Task: estimate the rev-vdW-DF2 result for a two-dimensional crystal of triclinic NbSe₂Cl₂ (space group #2) (number of layers: 2) (remark: doubtful).
Answer: mean electron mass 3.27 m_e

Task: estimate the r2SCAN+rVV10 result for a two-dimensional crystal of trigonal BeTlSbCl₆ (space group #143) (1 layer thick).
Answer: mean electron mass 5.61 m_e

Task: estimate the hybrid DFT (HSE06) result for monoclinic MgZn₂Al₃Sb₃Te₃ (space group #8) (remark: doubtful).
Answer: mean electron mass 0.25 m_e

Q: What does vdW-DF2 give for AsNO (space group Cc)?
A: The mean electron mass is 0.53 m_e.

Q: What does hybrid DFT (HSE06) give for cubic Ca₃SnSe₄ (space group #221)?
A: The mean electron mass is 0.07 m_e.

Q: What does rVV10 give for a sheet of ScOCl (space group Pmmn) (2 layers)?
A: The mean electron mass is 1.29 m_e.

Q: What does DFT (PBEsol) give for SrCa3Au2O4Cl2 (space group Pm) (remark: doubtful)?
A: The mean electron mass is 0.55 m_e.

Task: estimate the DFT (PBEsol) result for Ag2Al2STe3 (space group C2).
Answer: mean electron mass 0.13 m_e